Compound & Space group & Theory & Result & observed \\
\hline
barium monoselenide & P63/mmc & BEEF-vdW & Voigt–Reuss–Hill shear modulus 18.11 GPa; Young's modulus (Voigt–Reuss–Hill average) 45.93 GPa; elastic tensor component C11 52.27 GPa; elastic tensor component C12 24.08 GPa; elastic tensor component C13 16.77 GPa & - \\
lead(II) selenide & I-43m & r2SCAN+rVV10 & optical absorption threshold at 10 per micron 2.425 eV; reflectivity at 589 nm 21.36 %; RI at 589 nm 2.719; imaginary part of the refractive index at 589 nm 0.012; RI at 193 nm 0.606; imaginary part of the refractive index at 193 nm 1.824 & PbSe (Fm-3m): refractive index = 4.65 (at 1240 nm) \\